First-principles data

Calculations on Ti substituted for one Si atom 5.4 Å below the Si-terminated C49-TiSi2(021) surface (a shortest, c intermediate, b longest axis) with BEEF-vdW on rescaled rev-vdW-DF2 geometries (remark: the same calculation in rev-vdW-DF2 missed its lab check on pure metals; the real surface would probably be partly covered by its own adatoms) yield a substitution energy E_sub (Ti on the Si site, elemental solid reference states) of 0.60 eV.
With rev-vdW-DF2 on r2SCAN+rVV10 geometries, we obtain for one NH3 molecule in amorphous SiO_x (x = 1.5) in a supercell of composition Si44O66 (energetically preferred site in one glass model, centered 2.47 Å from the nearest atom of the unperturbed network, closest approach N–Si at 2.18 Å) (remark: not checked against measurements; the glass is a bond-switching model) an incorporation energy relative to the isolated gas species (negative if bound) of -0.61 eV.
With LAK on r2SCAN geometries, we obtain for a Ga atom (bonded to 4 O; 3.57 Å from the defect) at an O vacancy with one H 2.5 Å away (charge -1; as H on metal; the missing O was bonded to 2 In, 1 Ga and 1 Zn; the metals nearest to the vacant site are In at 1.8 Å, In at 1.9 Å, Ga at 2.3 Å, Zn at 2.5 Å and Zn at 3.7 Å) in amorphous InGaZnO_x (In/Ga/Zn molar ratio 1/3/2) (remark: such values missed their lab check; a learned potential made the glass; metals trap two of the electrons, and in HSE06 such forms are almost never as stable as charge +1) a C_Q(⁷¹Ga) of -9.8 MHz.
With PBEsol ΔSCF on r2SCAN+rVV10 geometries, we obtain for a C atom (in a molecule with no bond to the surface; bonded to H and 2 C; one of 5 alike) of intact adsorbed SiPh(OMe)3 on hydroxylated α-Al2O3(0001), with 15.3 bridging OH per nm² (coverage 0.73 per nm²) (remark: its lab check passed, but had no case like this) a C 1s core-level binding energy (CLBE, from the surface's pre-adsorption vacuum level, aligned to one measured peak) of 289.76 eV.